Computed values

amorphous InGaZnO₄, Ga atom (bonded to 4 O at 1.82 to 1.91 Å), defect-free quenched configuration #7 by r2SCAN with semicore states (remark: such values missed their lab check; a learned potential made the glass; the sign means little, as η is near 1) => ⁷¹Ga C_Q -17.2 MHz